Calculated properties

Task: estimate the HISS result for CdPb₃SSe₃(010) in Cm (film 8.4 angstroms in thickness).
Answer: valence band maximum below the vacuum level 5.41 eV

Task: estimate the r²SCAN+D3(BJ) result for Al₂Ga₃N₂P₃(100) in I4̄m2 (film 7.2 angstroms in thickness).
Answer: valence band maximum below the vacuum level 4.96 eV

Q: What does HSE12 give for AlBa₂SiP(010) in P2₁/m (film 17.3 angstroms in thickness)?
A: The valence band maximum below the vacuum level is 3.22 eV.

Q: What does PBEsol give for an atomically thin sheet of CaOBr in C2/m (2L)?
A: The valence band maximum below the vacuum level is 7.42 eV.